Computed values

r2SCAN+rVV10 predicts that the reaction [C6H6N]* + Hf(NMe2)4 → NMe2* + [C6H6N]Hf(NMe2)3 (Hf(NMe2)4 = tetrakis(dimethylamido)hafnium) at a full inhibitor layer of aniline (bound by aniline → C6H6N* + ½ H2; 4.3 per nm²), less one molecule per cell, on bare NiAl(110) slab (simulation cell cross-section 0.92 nm²) (remark: not checked against measurements; crowded by its periodic images; from a constrained structure, not a true saddle) has an E$_{TS}$ − E$_{IS}$, with the adsorbed state as initial state (IS) of 2.11 eV.

PBE0-D3(BJ) on r2SCAN+rVV10 geometries predicts that the reaction Si-N + CH3OH → Si-OCH3 + H-N of one molecule with one Si-N bond in hydrogenated silicon nitride glass (SiN:H, H atomic fraction 20%) represented by Si$_{44}$N$_{62}$H$_{26}$ (for one 1.76 Å Si–N linkage taken as typical, its attacked Si having 4 bonds to N and its outgoing N having 1 to H and 2 to Si, at 103° and 121° to the linkage) (remark: barely checked against measurements; the glass is a bond-switching model; other bonds change too; probably about 0.2 eV too low, to judge by coupled cluster on molecules; includes the molecule's move from another atom, where it may react more easily; the attacked bond doesn't fully break) has an energy barrier relative to the most stable pre-reaction complex at the bond of 1.75 eV.

HSE06-D3(BJ)//r2SCAN+rVV10 gives the reaction NH2* + H2S → SH* + NH3 (surface group's replacement) on AlN(10$\bar{1}$0) terminated by Al–NH$_{2}$ and N–H groups (one per surface Al and N, respectively) (slab area 0.93 nm² per cell) (remark: not checked against measurements) an activation barrier (from an intermediate) of 1.10 eV, a saddle-point energy relative to the reactant asymptote of 0.50 eV, an E$_{a}$,rev (from adsorbed products) of 1.23 eV and an overall barrier E$_{b}$ (biggest climb from any state to a downstream state, up to and including desorption) of 1.10 eV.

RPBE//r2SCAN+rVV10 predicts that the reaction tBuCOOH → C5H9O* + O* + H* (in which further bonds part too; tBuCOOH = pivalic acid) on bare molybdenum(110) (simulation cell cross-section 1.12 nm²) (remark: r2SCAN+rVV10 missed its lab check on barriers) has an E$_{TS}$ − E$_{IS}$, with the adsorbed state as initial state (IS) of 0.49 eV and a ΔE‡ relative to the separated reactants of 0.18 eV.